Simulation summary

rhombohedral ZnInGaO4 (#160), Co_Zn defect, ordered configuration, +1 charge state, 4 unpaired spins, carrier scattering excluded, defect density 1e20 cm⁻³ by HSE06 (partly with r2SCAN force constants) + T-matrix and Boltzmann transport (remark: the same calculation in r2SCAN missed its lab check on dopants that give free carriers; leaves out scattering by the defect's spin or reorientation; the change in the bonds probably reaches beyond the atoms calculated; the real, disordered material conducts heat much less well) => mean rate of pure mass-difference scattering of phonons by defects at 0.5 THz 4.9e-05 ns⁻¹, mean rate of pure mass-difference scattering of phonons by defects at 1 THz 0.00084 ns⁻¹, mean rate of pure mass-difference scattering of phonons by defects at 1.5 THz 0.0050 ns⁻¹, mean rate of pure mass-difference scattering of phonons by defects at 2 THz 0.019 ns⁻¹, mean rate of pure mass-difference scattering of phonons by defects at 3 THz 0.22 ns⁻¹, mean rate of pure mass-difference scattering of phonons by defects at 4 THz 1.2 ns⁻¹
4H-SiC (#186), Ca_C defect, 4H phase, 1×10²⁰ cm⁻³ of off-center Ca_C(h) in the +2 charge state, without electron-phonon scattering by PBEsol (partly with r2SCAN force constants) + T-matrix and Boltzmann transport (remark: the same calculation in r2SCAN missed its lab check on dopants that give free carriers; rough, as its electronic state depends on the k-points) => mean rate of pure mass-difference scattering of phonons by defects at 2 THz 0.087 ns⁻¹, mean rate of pure mass-difference scattering of phonons by defects at 3 THz 0.49 ns⁻¹, mean rate of pure mass-difference scattering of phonons by defects at 4 THz 1.9 ns⁻¹, mean rate of pure mass-difference scattering of phonons by defects at 6 THz 18 ns⁻¹, mean rate of pure mass-difference scattering of phonons by defects at 8 THz 65 ns⁻¹, mean rate of pure mass-difference scattering of phonons by defects at 12 THz 28 ns⁻¹